crystal & case & method & remark & VBM depth below vacuum [eV] \\
\hline
SnSb$_{2}$Te$_{4}$ & freestanding sheet, both in-plane lattice constants changed by +2.4% & GGA-PBEsol & - & 5.15 \\
ordered W$_{0.5}$Mo$_{0.5}$S$_{2}$ & freestanding sheet & GGA-PBE & - & 5.81 \\
MoS2 & sheet, +2.4% biaxial strain in its plane & GGA-PBEsol & - & 5.83 \\
tungsten disulfide (WS$_{2}$) & freestanding sheet, +0.5% in-plane uniaxial strain perpendicular to the shortest lattice vector & GGA-PBEsol & - & 5.71 \\
potassium iodide (KI) & freestanding sheet, fixed TlI cell & SCAN & - & 6.02 \\
GeSb$_{2}$STe$_{3}$ & freestanding sheet & GGA-PBE & doubtful & 4.34 \\
Sn2SO & sheet, -1% biaxial strain in its plane & HSE06@PBE & doubtful & 5.43 \\
NbMo2ReS8 & isolated sheet & HSE06 hybrid DFT & - & 6.02 \\
titanium tribromide (TiBr$_{3}$) & freestanding sheet & r2SCAN+rVV10 & - & 5.54 \\
CdSnO2 & sheet & GGA-PBEsol & doubtful & 5.15 \\
BiSbTe$_{3}$ & freestanding sheet, both in-plane lattice constants changed by +4.5% & HSE06 hybrid DFT & doubtful & 5.74 \\
In3GaSe3S & sheet, +2.4% biaxial strain in its plane & revPBE+D3(BJ) & - & 5.89 \\